MnF4 (space group Pna21) (ion: Li, by: interstitial, directions: 1) was studied in a learned potential (on structures that it relaxed and DFT didn't), where its lowest barrier to long-range interstitial Li migration from a machine-learned interatomic potential equals 0.51 eV.